First-principles data

Task: estimate the GGA-PBE result for Cr2WMoN4 (Cm) (-2.4% biaxial strain in the (100) plane).
Answer: largest W–ligand distance in the first coordination shell 2.129 Å and lattice strain Δd/d0 of the (100) planes 1.420 %

Task: estimate the GGA-PBEsol result for W2NbMoGe2Si6 (Pm, no. 6) (-1% isotropic strain within the (001) plane).
Answer: largest W–ligand distance in the first coordination shell 2.743 Å and lattice strain Δd/d0 of the (001) planes 0.433 %